According to r2SCAN+rVV10, bismuth replacing platinum in PtSnSe4 (P-3m1) (1 of 4 replaced) (remark: doubtful: it includes the strain energy of another functional's geometry) has an energy of substitution of 1.32 eV.
According to DFT-r2SCAN, lithium replacing silicon (next to 1 C) in Si7C (P-43m) (1 of 28 replaced) has an energy of substitution of 0.89 eV.
According to DFT-PBEsol, tellurium replacing arsenic in zincblende aluminium arsenide (F-43m) (1 of 16 replaced) (remark: doubtful: it includes the strain energy of another functional's geometry) has an energy of substitution of 1.14 eV.
At the PET-OMat-S (machine-learned potential) level, chlorine replacing bromine in GaLa3Br3 (Pm-3m) (1 of 12 replaced) shows an energy of substitution of -0.51 eV.
According to PET-OMAD-S (machine-learned potential), gold replacing mercury in HgMg2SeTe2 (I-4m2) (1 of 5 replaced) has an energy of substitution of 0.73 eV.
According to DFT-PBE, W substituting for Hf in HfTi4N5 (R-3m) (1 in 4) has an energy of substitution of 3.10 eV.
At the DFT-PBEsol level, bismuth replacing antimony in AuPb3Ag3Sb (Pmm2) (1 of 4 replaced) shows an energy of substitution of 0.02 eV.
According to MACE-MPA-0 (machine-learned potential), aluminum replacing indium in InSc3N4 (I4/mmm) (1 of 4 replaced) has an energy of substitution of -2.41 eV.
At the rev-vdW-DF2 level, S substituting for Br in Na4PBr (R-3m) (1 in 4) (remark: doubtful: it includes the strain energy of another functional's geometry) shows an energy of substitution of 0.42 eV.
According to optB88-vdW, hafnium replacing scandium in In2ScYN4 (R-3m) (1 of 4 replaced) (remark: doubtful: it includes the strain energy of another functional's geometry) has an energy of substitution of 1.10 eV.
According to DFT-PBE, phosphorus replacing silicon in SnGe6Si (P3m1) (1 of 4 replaced) has an energy of substitution of 0.24 eV.
According to MACE-MPA-0 (machine-learned potential), silicon replacing arsenic (8-fold site) in Cd4RbAs3 (R-3m) (1 of 12 replaced) has an energy of substitution of 1.06 eV.
According to RPBE, oxygen replacing nitrogen (site 3 of 4) in In3Sc4N7 (C2/m) (1 of 14 replaced) (remark: doubtful: it includes the strain energy of another functional's geometry) has an energy of substitution of -2.37 eV.
At the MACE-MPA-0 (machine-learned potential) level, carbon replacing phosphorus (site 2 of 3) in a sheet of silicon monophosphide (1 of 18 replaced) shows an energy of substitution of 1.32 eV.
At the DFT (LDA) level, silicon replacing indium in AlInPAs (R3m) (1 of 7 replaced) shows an energy of substitution of 0.74 eV.
According to DFT-PBE, N substituting for P in Al4PAs2Sb (P-42m) (1 in 8) has an energy of substitution of 0.61 eV.
According to DFT-PBEsol, Ti substituting for Nb in NbWMo (P3m1) (1 in 9) has an energy of substitution of -0.14 eV.
According to DFT (LDA), aluminum replacing tin in inverse spinel magnesium orthostannate (Imma) (1 of 4 replaced) (remark: doubtful: it includes the strain energy of another functional's geometry) has an energy of substitution of -1.57 eV.
According to SevenNet-l3i5 (machine-learned potential), vanadium replacing zirconium in Zr3HfC4 (Pm-3m) (1 of 12 replaced) has an energy of substitution of 1.83 eV.
At the DFT-PBEsol level, cadmium replacing antimony in Bi3Pt2Sb (R-3) (1 of 4 replaced) shows an energy of substitution of 1.15 eV.
At the DFT (LDA) level, I substituting for Te in RhTe2 (Pa-3) (1 in 16) (remark: doubtful: it includes the strain energy of another functional's geometry) shows an energy of substitution of 0.15 eV.
According to DFT-PBE, lead replacing germanium (site 1 of 3) in SnGe (P3m1) (1 of 12 replaced) (remark: doubtful: it includes the strain energy of another functional's geometry) has an energy of substitution of 0.44 eV.
At the DFT-PBEsol level, strontium replacing calcium in Pt5Ca (P6/mmm) (1 of 6 replaced) (remark: doubtful) shows an energy of substitution of -0.01 eV.
According to DFT-PBEsol, O substituting for N (next to 2 In, 2 Sc and 2 Y) in YSc2InN4 (Pmmm) (1 in 16) has an energy of substitution of -2.81 eV.